| Formula | Space group | System | Method | Remark | Result |
|---|---|---|---|---|---|
| AlCo2Ta2 | P4/mbm, #127 | +1.5% biaxial strain in the (001) plane | PBEsol | doubtful: the k-mesh, or the interpolation on it, may be too coarse | electronic DOS in a window of about ±0.2 eV centered on the Fermi energy 0.653 states/eV per atom |
| NbSi4Ti | F222, #22 | -1.2% uniaxial strain along [010] | r²SCAN | - | electronic DOS in a window of about ±0.2 eV centered on the Fermi energy 0.243 states/eV per atom; energy relative to the unstrained structure 2.251 meV per atom; uniaxial tensile stress (negative in compression) -3.926 GPa |
| K2TaBr6 | Fm-3m | +2.4% uniaxial strain along [110] | PBEsol | - | electronic DOS in a window of about ±0.2 eV centered on the Fermi energy 0.870 states/eV per atom; energy relative to the unstrained structure 0.940 meV per atom; uniaxial tensile stress (negative in compression) 0.386 GPa |
| GaSTeTl | P3m1, #156 | +3% biaxial strain in the (0001) plane | vdW-DF-C09 | - | electronic DOS in a window of about ±0.2 eV centered on the Fermi energy 0.092 states/eV per atom; energy relative to the unstrained structure 8.493 meV per atom; average in-plane stress (σxx + σyy)/2 (tensile > 0) 1.589 GPa |